- Bi2TeO6 [Aea2], +1.5% biaxial strain in the (001) plane: DFT (r2SCAN) electron effective mass 0.48 m_0